Computed values

monoclinic Al₃P₂Sb (Cm) by DFT (r2SCAN) (remark: without LO-TO splitting) -> highest optical phonon frequency at Γ 434 cm-1